Computed values

Within r2SCAN, Nb2VIr9 (space group P4/mmm) is found to have an atomic volume of 14.5 Å³/atom.